First-principles data

Formula & Symmetry & Method & Mean Bader basin volume (Mg) [Å³] & Mean Bader basin volume (In) [Å³] & Mean Bader basin volume (Bi) [Å³] \\
\hline
Mg2In5Bi4 & P2/m & r²SCAN+rVV10 & 7.9 & 28.2 & 37.9 \\